DFT results

1. NaLiNb2O4 [P-6m2], (2+2) SL: PET-MAD-S 1.6 (machine-learned potential) bulk modulus 136 GPa
2. Rb2In2As2O [C2/m]: DFT-PBEsol (remark: doubtful) mean electronic relative permittivity 7.660, long-wavelength refractive index (mean over directions) 2.768
3. ScBiO4 [P2/c]: DFT-PBEsol (remark: doubtful) mean electronic relative permittivity 6.329, mean lattice thermal conductivity at 300 K 9.934 W/(m K), mean lattice thermal conductivity at 300 K with a single isotope of each element 9.939 W/(m K), long-wavelength refractive index (mean over directions) 2.516
4. GaAlNP [P3m1]: DFT-HSE06 volume 15.4 Å³ per atom